Computed values

According to DFT-LDA, hexagonal ordered Hf₀.₅Ti₀.₅N in P6̄m2 (remark: doubtful) has a mean Fermi velocity of 4.348 10⁵ m/s.